Calculated properties

We ran r2SCAN on BiO₆Sr₂Ta (No. 99) and found that its calculated E_gap is 2.5 eV. We ran r2SCAN+rVV10 on BaCuErSe₃ (No. 63) and found that its mh* along a is 0.37 mₑ, its hole effective mass along the c axis is 1.1 mₑ and its m*h,b is 1.4 mₑ. We ran r2SCAN on TlGd(CO3)2 (C2/c) and found that its conduction-band density-of-states effective mass is 40 mₑ, its electron effective density of states (Nc) at 300 K is 6.3e+21 per cm³, its CB1–CB2 separation within the CBM spin channel is 0.00 eV, its hole eff. mass is 2.5 mₑ, its hole DOS mass mdh is 4.8 mₑ and its VB effective density of states at 300 K is 2.6e+20 per cm³. We ran r2SCAN+U on CrF₈In₂Sr (No. 2) and found that its saturation magnetization is 0.26 T.